First-principles data

When the (1 1 0) Ti4RuCoCu2 surface [No. 99] (4.3 Å thick) is calculated with DFT-PBEsol, the net moment is 0.0 μB/atom.
We ran DFT-HSE06 on the (100) surface of UIr2Si2 [P4/nmm] (6.1 Å film) (remark: not the ground state) and found that its net moment is 0.5 μB/atom.
We ran DFT (LDA) on CoPtNi3 [No. 160] and found that its net moment is 0.8 μB/atom.
When MnCu2Ga [Fm-3m] is calculated with DFT-PBEsol, the net moment is 0.9 μB/atom.
We ran DFT-PBEsol on a thin (100)-oriented layer of ZrCoPt2 (approximately 8 Å in thickness, {110}-oriented in the parent tetragonal frame, iridium in place of the outermost cobalt) and found that its net moment is 0.2 μB/atom.
We ran DFT-HSE06 on EuCdPb [No. 186] and found that its net moment is 2.3 μB/atom.
When the (100) surface of RbK2OsO4 [I-4m2] (12.7 Å film) is calculated with DFT-r2SCAN, the net moment is 0.1 μB/atom.
When CsMnBr3 [No. 194] is calculated with SOGGA (remark: not the ground state), the net moment is 1.0 μB/atom.